Computed values

N12 gives orthorhombic SnCu2SiP4 [Aem2, #39] (remark: doubtful: it includes the strain energy of another functional's geometry) a configurational energy (I-4 ordering taken as zero) of 22.94 meV/atom.
r2SCAN meta-GGA gives monoclinic PbGe7SeTe7 [Cm, #8] a formation energy of -0.1 eV per atom.
Measurements on FePd3 (Cu3Au type (L1_2), Pm-3m) find a saturation moment per atom of 0.975 μB. WC gives L12 FePd3 [Pm-3m] (spins ferromagnetic) a magnetization M of 1.1 Bohr magnetons per atom.
BLYP predicts that CoNiCu9Al [P3m1] has a density of states within about 0.4 eV of the Fermi energy of 0.585 states/eV per atom, a spin polarization near the Fermi level of -34.57 % and a maximum spin magnetic moment on a single atom of 1.257 Bohr magnetons.
GGA-PBEsol gives cubic SnCuZr6 [Pm-3, #200] (uniaxially strained by +2% along [111]) a calculated bandgap of 0.0 eV.
HSE06 hybrid DFT predicts that triclinic NbMnCdZnO6 [P1, #1] (ferromagnetic (100) sheets with alternating magnetization) has a magnetization M of 0.0 Bohr magnetons per atom.
PET-OMat-S (machine-learned potential) predicts that trigonal Cu3FeC6N6 [P-31m, #162] (-1.5% equibiaxial strain in (11-20), other strain components zero) has a total energy per atom referenced to zero strain of 3.668 meV/atom and an average of the two in-plane principal stresses (tension taken as positive) of -2.175 GPa.
HISS+SOC predicts that cubic NbTaCaBaO6 [F-43m, #216] has a density of states within about 0.2 eV of the Fermi energy of 0.234 states/eV per atom.
PBEsol+SOC gives trigonal Al2Co3Mn [P-3m1, #164] (uniaxially strained by +3% along [0001]) a calculated bandgap of 0.0 eV.
SCAN gives orthorhombic dimanganese boride [Fddd, #70] a density of states within about 0.4 eV of the Fermi energy of 0.915 states/eV per atom.
Experiment gives Sb2S3 (Pnma) a smallest direct gap of 1.72 eV (single crystal, direct, optical absorption). rev-vdW-DF2 predicts that monoclinic antimony(III) sulfide [P21/m, #11] has a calculated minimum direct band gap of 0.960 eV.
BLYP predicts that trigonal Rh8HfIn3 [P3m1, #156] has a density of states within about 0.4 eV of the Fermi energy of 0.987 states/eV per atom.
r2SCAN meta-GGA predicts that tetragonal Al3Co4Nb [I4/mmm, #139] has a volume of 12 A^3/atom.
GGA-PBEsol gives trigonal HgKRbSb [P-3m1, #164] a formation energy of -0.3 eV per atom.
EAM (force field) predicts that tetragonal Co6TaMg [P4/mmm, #123] has a compression modulus of 173 GPa.
r2SCAN+D3(BJ)-ATM gives orthorhombic C2N2S2Se [Pnma, #62] a harmonic mean of the directional hole effective masses of 2.316 m_0.